compound & space group & method & remark & density of states N(E) averaged over approximately E$_{F}$ ± 0.4 eV [states/eV per atom] \\
\hline
orthorhombic Al5 Cu6 Nb1 & Cmmm, no. 65 & r²SCAN+rVV10+SOC & - & 0.359 \\
monoclinic As3 Hf1 Ni4 P1 Ti1 Zr1 & Pm, no. 6 & r²SCAN-L & doubtful: the average over energy may be far from the value at the Fermi level itself, and can even change the other way & 0.402 \\